{"formula": "C15 PuRu₂", "xc": "r2SCAN", "electric field gradient V_zz at Pu [×10²¹ V/m²]": 0.00, "electric field gradient V_zz at Ru [×10²¹ V/m²]": -8.22, "electric field gradient asymmetry η at the ruthenium nucleus": 0.00, "magnitude of the Ru quadrupole coupling constant [MHz]": 91.4, "highest-frequency Ru NQR line [MHz]": 27.4}
{"formula": "Na3(CO3)Cl", "sg": "R-3c", "xc": "r2SCAN", "electric field gradient V_zz at Na [×10²¹ V/m²]": 0.77, "electric field gradient asymmetry η at the sodium nucleus": 0.47, "magnitude of the Na quadrupole coupling constant [MHz]": 1.93, "highest-frequency Na NQR line [MHz]": 1.00, "electric field gradient V_zz at C [×10²¹ V/m²]": 3.21, "electric field gradient asymmetry η at the carbon nucleus": 0.00}
{"formula": "Y4ScTe5", "sg": "I4/m", "xc": "r²SCAN+rVV10", "electric field gradient V_zz at Y [×10²¹ V/m²]": -0.76, "electric field gradient asymmetry η at the yttrium nucleus": 0.41, "electric field gradient V_zz at Sc [×10²¹ V/m²]": 1.17, "electric field gradient asymmetry η at the scandium nucleus": 0.00, "magnitude of the Sc quadrupole coupling constant [MHz]": 6.25, "highest-frequency Sc NQR line [MHz]": 1.34}
{"formula": "Sn2TaS2", "sg": "P63/mmc", "xc": "r²SCAN+rVV10", "electric field gradient V_zz at Ta [×10²¹ V/m²]": -11.7, "electric field gradient asymmetry η at the tantalum nucleus": 0.00, "magnitude of the Ta quadrupole coupling constant [MHz]": 898, "highest-frequency Ta NQR line [MHz]": 192, "electric field gradient V_zz at S [×10²¹ V/m²]": -1.71, "electric field gradient asymmetry η at the sulfur nucleus": 0.00}
{"formula": "Hf₃Zr₃CoGa₂", "sg": "#189", "xc": "r2SCAN", "electric field gradient V_zz at Hf [×10²¹ V/m²]": 2.30, "electric field gradient asymmetry η at the hafnium nucleus": 0.98, "magnitude of the Hf quadrupole coupling constant [MHz]": 188, "highest-frequency Hf NQR line [MHz]": 36.0, "electric field gradient V_zz at Zr [×10²¹ V/m²]": -8.10, "electric field gradient asymmetry η at the zirconium nucleus": 0.32}
{"formula": "K₂CrOF₅", "sg": "#63", "xc": "r²SCAN+U", "electric field gradient V_zz at K [×10²¹ V/m²]": -0.45, "electric field gradient asymmetry η at the potassium nucleus": 0.86, "magnitude of the K quadrupole coupling constant [MHz]": 0.656, "highest-frequency K NQR line [MHz]": 0.366, "electric field gradient V_zz at Cr [×10²¹ V/m²]": -0.84, "electric field gradient asymmetry η at the chromium nucleus": 0.95}
{"formula": "RbAcSn₂Br₈", "sg": "#2", "xc": "r²SCAN+rVV10", "electric field gradient V_zz at Rb [×10²¹ V/m²]": -3.48, "electric field gradient asymmetry η at the rubidium nucleus": 0.73, "magnitude of the Rb quadrupole coupling constant [MHz]": 11.2, "highest-frequency Rb NQR line [MHz]": 6.10, "electric field gradient V_zz at Ac [×10²¹ V/m²]": 8.18, "electric field gradient asymmetry η at the actinium nucleus": 0.80}
{"formula": "Sc₂RuZnC", "sg": "#123", "xc": "r2SCAN", "electric field gradient V_zz at Sc [×10²¹ V/m²]": -7.78, "electric field gradient asymmetry η at the scandium nucleus": 0.55, "magnitude of the Sc quadrupole coupling constant [MHz]": 41.4, "highest-frequency Sc NQR line [MHz]": 8.59, "electric field gradient V_zz at Ru [×10²¹ V/m²]": -23.8, "electric field gradient asymmetry η at the ruthenium nucleus": 0.00}
{"formula": "RaGa₂Po₄", "sg": "#97", "xc": "r²SCAN+rVV10", "electric field gradient V_zz at Po [×10²¹ V/m²]": -85.8, "electric field gradient asymmetry η at the polonium nucleus": 0.23}
{"formula": "IrPd₂Zn₃Ga₃", "sg": "#189", "xc": "r2SCAN", "electric field gradient V_zz at Pd [×10²¹ V/m²]": -2.92, "electric field gradient asymmetry η at the palladium nucleus": 0.00, "magnitude of the Pd quadrupole coupling constant [MHz]": 46.6, "highest-frequency Pd NQR line [MHz]": 14.0, "electric field gradient V_zz at Zn [×10²¹ V/m²]": 2.38, "electric field gradient asymmetry η at the zinc nucleus": 0.36}
{"formula": "Y(ClO₄)₃", "sg": "#176", "xc": "r2SCAN", "electric field gradient V_zz at Y [×10²¹ V/m²]": -5.93, "electric field gradient asymmetry η at the yttrium nucleus": 0.00, "electric field gradient V_zz at Cl [×10²¹ V/m²]": -3.21, "electric field gradient asymmetry η at the chlorine nucleus": 0.38, "magnitude of the Cl quadrupole coupling constant [MHz]": 6.35, "highest-frequency Cl NQR line [MHz]": 3.25}
{"formula": "La₄RhTe₂Se", "sg": "#10", "xc": "r²SCAN+rVV10", "electric field gradient V_zz at Rh [×10²¹ V/m²]": -17.3, "electric field gradient asymmetry η at the rhodium nucleus": 0.23, "electric field gradient V_zz at Se [×10²¹ V/m²]": 1.29, "electric field gradient asymmetry η at the selenium nucleus": 0.15}